At the r2SCAN+rVV10 level, a reconstructed α-cristobalite SiO2(101) with NH2, after replacing 1.2 NH2 per nm² by F (1.63 nm² surface cell) (remark: from a provisional projection; the surface is metastable, as it has a lower form) shows a mean F-Si ICOHP (added F bonded to 1 Si) of -8.92 eV and a mean F-Si bond order ICOBI (added F bonded to 1 Si) of 0.66.
According to r2SCAN+rVV10, originally adsorbate-free Si(111) in the (2×2) adatom/rest-atom reconstruction, with 3.9 F nm⁻² added by adsorption (1.53 nm² surface cell) (remark: from a provisional projection) has a mean F-Si ICOHP (added F bonded to 1 Si) of -7.96 eV and a mean F-Si bond order ICOBI (added F bonded to 1 Si) of 0.65.